According to r2SCAN+rVV10, a Mn interstitial in Bi3SbTe6 (R-3m, No. 166) (ordered phase of the alloy) has a Q_Bader(Mn), q = +2 of 0.99 e.